optB88-vdW gives RuIrSi4 (11-20) (#166) (7.6-Å-thick slab) a density of states N(E) averaged over approximately E_F ± 0.2 eV of 0.489 states/eV per atom.

DFT-PBEsol gives EuMg2Bi2 (0001) (#164) (15.3-Å-thick slab) a density of states N(E) averaged over approximately E_F ± 0.2 eV of 1.006 states/eV per atom, a spin polarisation in the vicinity of the Fermi level of 98.77 % and a largest on-site spin moment of 6.634 μ_B.